DFT results

r²SCAN+D3(BJ) predicts that InScO2 (C2/m) has a DOS within ~0.4 eV of EF of 0.292 states/eV per atom.